DFT results

Sc₅Fe₂Cu intermetallic (Fmmm), neutral Sc on the Cu site, 32-atom supercell, referenced to the pure elements by r²SCAN (remark: doubtful: the cells may be in different spin or electronic states, so their differences needn't come from the stated change) => E_form -0.7 eV
lead cadmium tin telluride Pb₂CdSnTe₄ (P4mm), neutral Cd vacancy, 32-atom supercell, referenced to the pure elements by r²SCAN => E_form 1.4 eV